PBEsol gives CrCoGe in P63/mmc an electronic mean free path λ at T = 300 K weighted by contribution to the current of 2.7 nm and a magnitude of the current spin polarization of 0.0 %.
PBEsol gives Co2FeSi in P4/mmm an electronic mean free path λ at T = 300 K weighted by contribution to the current of 11 nm and a current spin polarization (majority spin positive) of 64 %.